Simulation summary

Ru3Pt2NiAl2 (P4/mmm) was studied in vdW-DF2 (remark: doubtful: it includes the strain energy of another functional's geometry), where its formation energy per atom equals -0.12 eV per atom.
K2PbI4 (Imma) was studied in DFT-HSE06, where its formation energy per atom equals -1.20 eV per atom.